DFT results

According to r²SCAN molecular dynamics, one impact of a neutral 25 eV Ar atom on β-Si3N4(0001), bare and reconstructed (perpendicular incidence, aimed at a spot 0.1 Å from the uppermost Si, trajectory missing an Si 0.6 Å below the top by 0.10 Å and an N at the top by 1.66 Å, substrate temperature 0 K) (remark: one trajectory, not a mean) has a kinetic energy of the atoms that stay (at the run's end, after 208 fs) of 4.99 eV, a gain in potential energy (at the run's end, after 208 fs) of 6.85 eV and an energy carried off by the damping that stands for the surrounding solid (at the run's end, after 208 fs) of 11.19 eV.